* a-InGaZnO4 (cooling rate 3 K/ps), O atom (bonded to 2 In, 1 Ga and 1 Zn; 3.03 Å from the defect) at an O vacancy holding one H (charge -1; as H on metal; the missing O was bonded to 1 In, 1 Ga and 2 Zn; nearest metals Ga at 1.7 Å, Zn at 1.9 Å, In at 2.4 Å, Zn at 2.5 Å and Ga at 3.5 Å): r²SCAN (remark: such values missed their lab check; a learned potential made the glass; it may ionize in a larger cell; metals trap two of the electrons, and in HSE06 such forms are almost never as stable as charge +1) electric quadrupole coupling constant C_Q of the O-17 nucleus -2.09 MHz, asymmetry ηQ of the quadrupole coupling tensor 0.75
* methylated amorphous SiO2 with 2.8 Si-CH3/nm² and 1.4 OH/nm² (model of SiOCH), reaction O-H* + SiH3Cl → O-SiH3* + HCl, supercell area of 1.45 nm²: r2SCAN+rVV10 (remark: not checked against measurements; one patch of a glass that a learned potential made; the slab may have a lower form) reaction energy with the products still adsorbed, referenced to the separated reactants -0.43 eV, overall energy change of reaction from isolated reactants to isolated products -0.17 eV, byproduct desorption energy, E_des 0.25 eV